Calculated properties

[DFT (r2SCAN)] PbSn(BO3)2 (R-3): computed bandgap = 4.04 eV
[HSEsol] Ga15InSe32Te8 (I-4): total magnetic moment per atom = 0.00 μ_B/atom
[DFT (r2SCAN)] Zn15PtO12S4 (Cm): formation enthalpy = -1.31 eV per atom
[hybrid DFT (HSE06)] KZnPO4 (potassium zinc phosphate) (Pna21): computed smallest direct band-gap energy Eg,dir = 6.12 eV
[DFT (r2SCAN)] Ag8In8OTe15 (C2): total magnetic moment per atom = 0.00 μ_B/atom
[DFT (r2SCAN)] LiCuO (I4/mmm): total magnetic moment per atom = 0.00 μ_B/atom
[HSE06, as a correction to r2SCAN+rVV10] K2N4NiO12 (Cc), (20-1) slab (remark: from the mean of two faces 0.8 eV apart): ionization energy (HSE06) = 8.31 eV, EA (HSE06, most stable surface) = 3.41 eV
[RPBE] NbPd6Al (P4/mmm), (001) surface, slab: large: E_ads(H) from RPBE = -0.13 eV, E_ads(S) from RPBE = -1.654 eV, RPBE adsorption energy difference E_ads(H) − E_ads(S) = 1.53 eV
[DFT (r2SCAN)] Ba8La15O32Sb (R-3m), (10-11) slab (remark: may be polar): E_surf = 0.82 J/m2
[DFT (r2SCAN)] In2Se3Zr (P21/m): formation enthalpy = -0.98 eV per atom
[DFT (r2SCAN)] AgNaPd2 (I4/mmm): B0 = 95 GPa
[DFT (r2SCAN)] OsRhSc2 (Fm-3m), (331) slab: E_surf = 2.26 J/m2
[r2SCAN+rVV10] chalcopyrite silver aluminium selenide (I-42d): ρ = 5.01 g/cc, energy above the convex hull of competing phases = -39 meV per atom, cohesive energy per atom = 3.79 eV per atom; vs measured: density 5.07 g/cm³ (chalcopyrite, X-ray)
[r2SCAN+rVV10] LuRh3B (Pm-3m), (111) surface: electron work function = 4.78 eV
[r2SCAN+rVV10] RuSc3Si3 (Pnma): ρ = 4.47 g/cc, energy above the convex hull of competing phases = -5 meV per atom, cohesive energy per atom = 5.75 eV per atom, electronic density of states at the Fermi level N(EF) = 0.44 per eV per atom
[DFT (r2SCAN)] Fe3Pt7 (C2/m): atomic volume = 14.6 Å³ per atom
[r2SCAN, with faces that a learned potential relaxed and DFT didn't] B3CoMn (Cmcm): formation energy of a 5 nm nanoparticle from MLIP-relaxed slabs (no DFT relaxation) = -0.138 eV per atom
[r2SCAN+rVV10] Al2AsCuSe2 (I-4m2): ρ = 4.45 g/cc, energy above the convex hull of competing phases = 13 meV per atom, cohesive energy per atom = 4.03 eV per atom
[r2SCAN+rVV10] ZrSiO4 (I41/amd): electron density-of-states effective mass = 10.82 m_0, density of states effective mass of holes mdh = 3.41 m_0, minimum energy separation to the next conduction band for states near the CBM = 0.00 eV, smallest principal value of the conduction-band effective mass tensor = 2.36 m_0, heaviest principal electron mass = 11.04 m_0, absolute CBM offset between spin channels = 0.00 eV
[DFT-PBEsol] Au7Hg (Fm-3m), (211) slab: E_surf = 0.99 J/m2
[DFT (r2SCAN)] C4Sc5Zr (C2/m), (001) slab: E_surf = 1.42 J/m2
[r2SCAN with spin-orbit coupling] Ga2SnTe (I-42d), temperature: 300, doping: 20: transport effective mass of electrons for n = 10²⁰ cm⁻³ at 300 K = 0.17 m_0, maximum n-type power factor at 300 K (τ = 10 fs) = 6.5 μW/(cm K²), peak thermoelectric power factor (PF) for electrons along the most favorable axis at 300 K with a constant relaxation time of 10 fs = 7.1 μW/(cm K²), conductivity effective mass at a hole concentration of 10²⁰ cm⁻³ and 300 K = 0.43 m_0, p-type power factor maximised over carrier concentration at 300 K for a 10 fs scattering time = 4.4 μW/(cm K²), peak thermoelectric power factor (PF) for holes along the most favourable axis at 300 K with a constant relaxation time of 10 fs = 4.7 μW/(cm K²)
[G0W0 with spin-orbit coupling] Ag2In2STe3 (C2): computed bandgap = 0.98 eV
[DFT (r2SCAN)] FO4Ti3 (C2/m), (010) slab: E_surf = 0.84 J/m2